Calculated properties

Calculations on the reaction CH3CH* → CH3C* + H* on Ru(0001) with optB88-vdW//rev-vdW-DF2 (remark: the same calculation in rev-vdW-DF2 missed its lab check) yield an activation barrier from the adsorbed reactant of 0.03 eV.

Calculations on the elementary step MoO2(CH3)F* + * → MoO2F* + CH3* on Mo(110) with RPBE//rev-vdW-DF2 yield an activation barrier from the adsorbed reactant of 0.22 eV.

Calculations on the reaction IrH(CO)3* → Ir(CO)3* + H* on Ir(111) with r2SCAN+rVV10//rev-vdW-DF2 (remark: the same calculation in rev-vdW-DF2 missed its lab check) yield an activation barrier from the adsorbed reactant of 0.14 eV.

Calculations on the reaction RhO(MeCp)* → RhO* + (MeCp)* on Rh(211) with RPBE//rev-vdW-DF2 yield an activation barrier from the adsorbed reactant of 1.27 eV.